{"compound": "4H-silicon carbide", "system": "Au incorporated on the Si sublattice (Au_{Si}), 4H polytype, charge -2, spin 1/2, on the hexagonal site of Si, about Cs symmetry, nucleus: C with 3 Si at 1.81 to 1.84 Å and 1 Au at 2.14 Å, 2.14 Å from the atom with the most spin, mean of 2 alike", "method": "DD-PBE0 on HSE06 geometries", "A_iso(¹³C) [MHz]": 24.9, "dipolar part of the ¹³C hyperfine interaction, (A∥ − A_iso)/2 [MHz]": 22.0, "site spin magnetisation (Voronoi-cell integration) [electrons]": 0.224}
{"compound": "cubic carbon", "space_group": "#227", "system": "W on a lattice site (W_{C}), charge 0, spin 1, about Td symmetry, nucleus: C with 4 C at 1.52 to 1.54 Å, 5.07 Å from the atom with the most spin, mean of 12 alike", "method": "r2SCAN on HSE06 geometries", "remark": "in a test radical the isotropic part was over 25% off the all-electron value", "A_iso(¹³C) [MHz]": 1.24, "dipolar part of the ¹³C hyperfine interaction, (A∥ − A_iso)/2 [MHz]": 0.14}